Simulation summary

Calculations on B2NAs (#122) with r2SCAN meta-GGA yield a mean atomic volume of 9.3 Å^3/atom.
With DFT (PBEsol), we obtain for KHS (#11) ((001) in-plane biaxial strain of +1.2%) a mean atomic volume of 22.8 Å^3/atom.
Calculations on Y4Bi3Sb (Cmmm) with PET-OMat-S (machine-learned potential) yield a formation enthalpy of -0.95 eV/atom.
With evGW@r²SCAN, we obtain for Rb2CuAuC4 (#47) (under an applied pressure of 0.5 GPa) a computed band-gap energy of 3.75 eV.
Calculations on Al2S3 (I41md) with r2SCAN meta-GGA (remark: doubtful: two programs disagree under PBEsol) yield a mean κ_lat (T = 300 K) of 8.181 W/m-K, a basal-plane (⊥ c) lattice thermal conductivity at T = 300 K of 8.447 W/m-K and an average κL at 300 K (isotopically pure) of 8.224 W/m-K.
With DFT (PBEsol), we obtain for Ta2W (#139) (remark: without LO-TO splitting) a highest optical phonon frequency at Γ of 176 cm-1.
With PET-OMat-S (machine-learned potential), we obtain for BaSrMg2Zn4Ge4 (#12) a bulk modulus B0 of 46 GPa.
With r2SCAN meta-GGA, we obtain for ScGaAlN3 (P63mc) (remark: doubtful) a CBM effective mass of 0.28 m₀.